Calculated properties

compound & symmetry & system & method & surface energy γ [J/m^2] \\
\hline
Mg4ZnS5 & I-4 & (120) surface & DFT (r2SCAN) & 0.6 \\